Calculated properties

We ran r2SCAN+rVV10 on a substrate-free HfO2 film with a thickness of 8 cation layers, cut parallel to the (011) plane of the polar Pca21 crystal (polar axis c, with 4 H2O taken up on each face and 1 × (H⁺ taken off on the positive face and H⁺ added on the negative face) per 37 Å² cell) (remark: not checked against measurements; the bare film is only metastable) and found that its energy change from the bare film (per cell, taking up H2O, negative if favorable) is -12.087 eV.